Calculated properties

Calculations on one impact of a neutral 50 eV Ar atom on dimerized Si(100) (2×1) with a single Br chemisorbed on every dimer atom (normal incidence, aimed 0.1 Å from the highest Si atom, on a line passing 0.77 Å from an Br 2.1 Å above the top and 0.10 Å from an Si at the top, slab at 0 K) with PBEsol on r2SCAN geometries (remark: not checked against measurements; not converged with the k-mesh; one trajectory, not a mean) yield a lasting change in total energy on going from the undisturbed target and free incident particle to the relaxed target plus any departed particles at rest of 12.00 eV.
Calculations on one impact of a neutral 50 eV Ar atom on hydroxylated monoclinic HfO₂ (1̄11) with terminal and bridging OH densities of 2.3 and 2.3 nm⁻², after substitution of Cl for OH at 3.1 nm⁻² (along the normal, aimed 0.1 Å from the highest Hf atom, closest distance of the line 1.87 Å to O at the top and 0.10 Å to Hf 1.0 Å below the top, with the slab at 0 K) with r2SCAN+rVV10 on r2SCAN geometries (remark: not checked against measurements; the pseudopotentials make the closest collision's repulsion too high; one trajectory, not a mean; too near zero to tell its sign) yield a lasting change in total energy on going from the undisturbed target and free incident particle to the relaxed target plus any departed particles at rest of 0.14 eV.
Calculations on one impact of a neutral 25 eV Ar atom on amorphous SiO₂ with fluorine, reconstructed (0° incidence (along the normal), aimed 0.1 Å from the top Si atom, passing an F 0.8 Å above the top at 0.89 Å and an Si 0.4 Å below the top at 0.10 Å, slab temperature 0 K) with r2SCAN+rVV10 on r2SCAN geometries (remark: not checked against measurements; one trajectory, not a mean; a learned potential made the glass) yield a lasting change in total energy on going from the undisturbed target and free incident particle to the relaxed target plus any departed particles at rest of 3.35 eV.
With RPBE on r2SCAN geometries, we obtain for one impact of a neutral 35 eV Ar atom on GaN(0001) carrying 3 Cl per 4 outermost Ga (normal incidence, impact parameter 1.42 Å to Cl (1.8 Å above the top) and 0.16 Å to Ga (0.1 Å below the top), slab at 0 K) (remark: not checked against measurements; one trajectory, not a mean) a lasting change in total energy on going from the undisturbed target and free incident particle to the relaxed target plus any departed particles at rest of 2.56 eV.
With DFT (r2SCAN), we obtain for one impact of a neutral 25 eV Br atom on reconstructed clean β-Si₃N₄(0001) (at normal incidence, lateral offsets 1.78 Å from N (0.8 Å down from the top) and 0.46 Å from Si (1.9 Å down from the top), surface at 0 K) (remark: not checked against measurements; a longer run might end differently; one trajectory, not a mean) a long-term energy change, relaxed Br-bearing slab and sputtered species at rest, relative to the intact slab plus the free Br projectile of -1.83 eV.
Calculations on one impact of a neutral 25 eV Cl atom on monolayer of MoS2 (incident along the normal, on a line that passes 1.44 Å from S at the top and 1.89 Å from S at the top, slab at 0 K) with r2SCAN+rVV10 on r2SCAN geometries (remark: not checked against measurements; a longer run might end differently; one trajectory, not a mean) yield a long-term energy change, relaxed Cl-bearing slab and sputtered species at rest, relative to the intact slab plus the free Cl projectile of -0.83 eV.
Calculations on one impact of a neutral 15 eV Ar atom on pristine Si₀.₅Ge₀.₅(100) in the p(2×2) asymmetric-dimer configuration (impacting along the normal, in-plane distances 0.80 Å from the uppermost Ge and 1.81 Å from an Ge 1.5 Å below the top, at 0 K) with PBEsol on r2SCAN geometries (remark: not checked against measurements; one trajectory, not a mean) yield a lasting change in total energy on going from the undisturbed target and free incident particle to the relaxed target plus any departed particles at rest of 0.28 eV.
With PBEsol on r2SCAN geometries, we obtain for one impact of a neutral 75 eV Ar atom on pristine Ru(0001) (impacting along the normal, in-plane distances 0.77 Å from the uppermost Ru and 1.30 Å from an Ru 2.0 Å below the top, at 0 K) (remark: not checked against measurements; not converged with the k-mesh; one trajectory, not a mean) a lasting change in total energy on going from the undisturbed target and free incident particle to the relaxed target plus any departed particles at rest of 7.59 eV.
Calculations on one impact of a neutral 15 eV Ar atom on adsorbate-free amorphous Al₂O₃ (normal incidence, aimed 0.1 Å from the highest atom (O), path passing 0.10 Å from O at the top and 1.49 Å from Al 0.5 Å below the top, slab at 0 K) with r2SCAN+rVV10 on r2SCAN geometries (remark: not checked against measurements; one trajectory, not a mean; a learned potential made the glass) yield a lasting change in total energy on going from the undisturbed target and free incident particle to the relaxed target plus any departed particles at rest of 1.82 eV.
Calculations on one impact of a neutral 75 eV Ar atom on pristine Mo(110) (0° incidence, aimed 0.1 Å from the midpoint of the widest opening between the uppermost atoms, line of flight 1.56 Å from a top-layer Mo atom and 1.72 Å from a second top-layer Mo atom, T_slab = 0 K) with RPBE on r2SCAN geometries (remark: not checked against measurements; an atom ended towards the impact's periodic image; a longer run might end differently; not converged with the k-mesh; one trajectory, not a mean) yield a lasting change in total energy on going from the undisturbed target and free incident particle to the relaxed target plus any departed particles at rest of 2.79 eV.